DFT results

Compound	Case	Theory	Remark	Quadrupole coupling C_Q of ¹⁷O [MHz]	Field-gradient asymmetry η
InGaZnO4 (amorphous, low density, 4.75 g/cm³)	O atom (bonded to 1 In, 1 Ga and 1 Zn; 3.20 Å from the defect) at interstitial H (charge -1; as H on metal; nearest metals In at 1.9 Å, In at 1.9 Å, Ga at 3.2 Å, Ga at 3.2 Å and Zn at 3.3 Å)	r2SCAN meta-GGA	such values missed their lab check; a learned potential made the glass; usually not the lowest form at this charge; includes a lasting rearrangement of the glass	5.09	0.50